## AuCu3Sn4 (space group P-3m1), +3.6% shear strain between [11-20] and [1-100]
r2SCAN results
density of electronic states g(E) within roughly 0.2 eV on either side of the Fermi level: 0.336 states/eV per atom

## tetragonal Pb$_2$MnN$_2$ (space group I4/mmm, no. 139)
PBEsol results
density of electronic states g(E) within roughly 0.2 eV on either side of the Fermi level: 0.246 states/eV per atom
maximum site-projected spin moment: 3.063 μ_B

## TaVRu2 (space group P4/mmm), -0.75% biaxial strain in the (001) plane
r2SCAN results
density of electronic states g(E) within roughly 0.2 eV on either side of the Fermi level: 0.809 states/eV per atom
Fermi velocity averaged over the Fermi surface: 3.953 10⁵ m/s
strain energy E$_s$: 1.617 meV/atom
mean biaxial stress (tension positive): -2.658 GPa

## InBSb2 (space group P-4m2), +2% biaxial strain in the (001) plane
r2SCAN results
remark: doubtful
density of electronic states g(E) within roughly 0.2 eV on either side of the Fermi level: 0.068 states/eV per atom

## trigonal Ge$_2$Ga$_2$Te$_5$ (space group P$\bar{3}$m1, no. 164)
LDA (VWN) results
density of electronic states g(E) within roughly 0.2 eV on either side of the Fermi level: 0.387 states/eV per atom

## FePt2Ni (space group P4/mmm)
revPBE results
density of electronic states g(E) within roughly 0.2 eV on either side of the Fermi level: 0.785 states/eV per atom
Fermi velocity averaged over the Fermi surface: 3.686 10⁵ m/s
spin polarisation of the electronic states near the Fermi level: -54.71 %
maximum site-projected spin moment: 3.259 μ_B

## monoclinic Pd$_3$Pt$_2$NiGe$_3$ (space group Pm, no. 6)
PBEsol results
density of electronic states g(E) within roughly 0.2 eV on either side of the Fermi level: 0.236 states/eV per atom

## orthorhombic NiAl$_2$ (space group Cmcm, no. 63)
LDA results
density of electronic states g(E) within roughly 0.2 eV on either side of the Fermi level: 0.431 states/eV per atom